DFT results

- Sr2GaTaO6 (I4/m), (001) surface, ending in GaTaO4 over Sr2O2, from the bulk band edges: r2SCAN meta-GGA ionization potential 6.5 eV
- Ba3O2S (P-3m1), (10-11) surface, ending in half a plane of S over Ba, from the bulk band edges: HSE06 hybrid DFT ionization potential 4.7 eV
- AlY₃O₆(112̄0) surface (#148), half a layer of O termination above O and 2 Y, from the bulk band edges: r2SCAN meta-GGA ionization potential 5.5 eV
- CdMg₂Te₃(101) surface (#9), CdMg2Te3 termination above CdMg2Te3, from the bulk band edges: HSE06 hybrid DFT ionization potential 6.2 eV
- VMgY₂O₆(001) surface (#14), 2 O termination above MgV, from the bulk band edges: r2SCAN+U ionization potential 5.0 eV
- CrSrP₂O₇(100) surface (#14), Sr termination above O, from the bulk band edges: HSE06 hybrid DFT ionization potential 4.0 eV
- double perovskite strontium nickel molybdate(100) surface (#87), O termination above O, from the bulk band edges: HSE06 hybrid DFT ionization potential 7.0 eV
- CsSeCN (Pnma), (001) surface, ending in Se over Cs, from the bulk band edges: HSE06 hybrid DFT ionization potential 5.8 eV
- La₂TeS₂(101̄0) surface (#164), half a layer of Te termination above LaS, from the bulk band edges: r2SCAN+rVV10 ionization potential 5.6 eV
- high-pressure clinoenstatite (magnesium metasilicate) (#15), (001) slab, O termination above 2 O, from the bulk band edges: HSE06 hybrid DFT ionization potential 8.3 eV
- CaAsO3 (P-1), (001) surface, ending in O (out of AsO2) over AsO (out of AsO2) and As, from the bulk band edges: r2SCAN meta-GGA ionization potential 7.9 eV
- GeTe₂O₆(001) surface (#14), half a layer of O termination above half a layer of Ge, half a layer of O and O, from the bulk band edges: HSE06 hybrid DFT ionization potential 8.6 eV
- thallic fluoride(100) surface (#62), F termination above 2 F, Tl and F, from the bulk band edges: HSE06 hybrid DFT ionization potential 11.9 eV
- Cs3(B12H12)Cl (R-3m), (11-20) surface, ending in half a plane of Cs over 2 H, from the bulk band edges: HSE06 hybrid DFT ionization potential 6.2 eV
- GdP₅(010) surface (#11), half a layer of GdP termination above P, from the bulk band edges: r2SCAN meta-GGA ionization potential 4.7 eV
- Sc6IrO12 (R-3), (10-11) surface, ending in 2 O over Sc, from the bulk band edges: r2SCAN meta-GGA ionization potential 6.5 eV